Calculated properties

one-shot HSE06 on r2SCAN+rVV10 orbitals and geometries gives an unsupported (100) nanosheet comprising 6 cationic layers of orthorhombic Pca21-Hf0.5Zr0.5O2 (polar axis c, Hf and Zr in alternate planes, 1×2 cell, bare, doped with 1 N for O and 1 F for O per 51 Å² cell, dopants in the middle layers) (remark: not checked against measurements; the doped film is only metastable) a N substitution energy, HF and NH3 consumed and H2O produced of 1.858 eV per N.